Simulation summary

RhGa/SiGe(110) Schottky contact by r2SCAN with HSE06 band edges (remark: this method failed its lab check) -> n-type Schottky barrier 0.72 eV, p-type Schottky barrier 0.31 eV
Cr(110)/LaScO3(100) by r2SCAN+rVV10 with HSE06 band edges -> n-type Schottky barrier 1.46 eV